DFT results

1. N vacancy near the interface of SiO2 on Si3N4 (model 2), d = 1.2 Å from interface 2 into a-Si3N4, local coordination 3 × Si: TASK (remark: one site in one model; a metastable level in HSE06; the same calculation in HSE06 missed its lab check) trap energy ET − EV for the 0/-1 transition, with respect to the a-Si3N4 valence band 1.04 eV
2. nitrogen vacancy near the a-Al2O3/a-Si3N4 interface, d = 3.1 Å from interface 2 into a-Si3N4, local coordination 3 × Si: HISS (remark: one site in one model; a metastable level in HSE06; the glass itself may hold the carrier; the carrier is trapped on other atoms nearby; the same calculation in HSE06 missed its lab check) trap energy ET − EV for the +3/+2 transition, with respect to the a-Si3N4 valence band 0.99 eV